BaCu<sub>7</sub>HgIn<sub>7</sub>O<sub>16</sub>(010) slab (C2/m)
functional: r2SCAN meta-GGA
surface formation energy: 0.78 J/m2

LaBiTiO6 (P312)
functional: r2SCAN+rVV10
theoretical density: 6.40 g/cm^3
formation energy ΔE<sub>cp</sub> relative to the most competing phases: 78 meV per atom
atomisation energy per atom: 5.78 eV per atom

Ti<sub>2</sub>FeSi<sub>2</sub> (titanium iron silicide) (C2/m)
functional: r2SCAN meta-GGA
elongation of the equilibrium crystal shape: 1.05
equilibrium crystal shape (ECS) flatness: 1.14
fractional area of the dominant set of symmetry-equivalent faces on the Wulff polyhedron: 23 %
average surface energy γ<sub>avg</sub> of the Wulff particle: 2.02 J/m2
energy of formation for a particle 5 nanometres in size: -0.421 eV per atom

TaNbB2 (Amm2)
functional: r2SCAN meta-GGA
theoretical density: 10.84 g/cm^3
formation energy ΔE<sub>cp</sub> relative to the most competing phases: -1 meV per atom
atomisation energy per atom: 7.56 eV per atom
D(E<sub>F</sub>): 0.22 per eV per atom